Task: estimate the r²SCAN+rVV10 result for CuP4S3I (Cmce, #64).
Answer: E_f -0.21 eV/atom

Task: estimate the r²SCAN+rVV10 result for LiTlCdBr4 (lithium thallium cadmium bromide) (P2_1/m, #11).
Answer: E_f -1.16 eV/atom

Task: estimate the r²SCAN+U result for FeKSiO4 (P6_3, #173).
Answer: E_f -2.43 eV/atom

Task: estimate the DFT-r2SCAN result for La6Co2Ga (Immm).
Answer: E_f -0.17 eV/atom

Q: What does DFT-r2SCAN give for Rb3Ir2H9 (rubidium iridium hydride) (P6_3/mmc, #194)?
A: The E_f is -0.39 eV/atom.

Q: What does DFT-r2SCAN give for the Rh-Pt-Sn compound RhPt9Sn2 (P4/mmm, #123)?
A: The E_f is -0.22 eV/atom.

Task: estimate the r²SCAN+rVV10 result for La3CoTe (lanthanum cobalt telluride) (P6_3/m, #176).
Answer: E_f -0.72 eV/atom

Q: What does r²SCAN+rVV10 give for TaTl5S4Cl2 (Amm2, #38)?
A: The E_f is -0.88 eV/atom.

Q: What does r²SCAN+rVV10 give for KCdAuS2 (potassium cadmium gold sulfide) (P2/c, #13)?
A: The E_f is -0.82 eV/atom.

Q: What does DFT-r2SCAN give for Li3Mn2TiSe6 (C2/m)?
A: The E_f is -1.17 eV/atom.

Q: What does DFT-r2SCAN give for the W-Ni-Ga compound WNi14Ga (P4/mmm, #123)?
A: The E_f is -0.05 eV/atom.

Task: estimate the DFT-r2SCAN result for Sr2AgAl4Si3 (strontium silver aluminum silicide) (P-4m2, #115).
Answer: E_f -0.26 eV/atom

Task: estimate the DFT-r2SCAN result for the La-Y-Pd compound La2Y3Pd2 (C2/m, #12).
Answer: E_f -0.52 eV/atom

Task: estimate the r²SCAN+rVV10 result for C12H8Br2N4Ni (P-1, #2).
Answer: E_f 0.01 eV/atom

Task: estimate the DFT-r2SCAN result for NaNpWO8S (C2, #5).
Answer: E_f -2.39 eV/atom

Q: What does r²SCAN+rVV10 give for Sr4Pd3Bi8 (P-4m2)?
A: The E_f is -0.61 eV/atom.